First-principles data

formula & symmetry & method & result \\
\hline
CaMg2Al2Se6 & P1 & r2SCAN meta-GGA & lattice constant a 7.436 Å; lattice constant b 7.457 Å; lattice constant c 7.654 Å; density 3.309 g/cm³; mean distance to the nearest neighbour 2.446 Å \\
Ta$_5$Zn & P-62m, No. 189 & rVV10 & density of states within about 0.2 eV of the Fermi level 1.320 states/eV per atom \\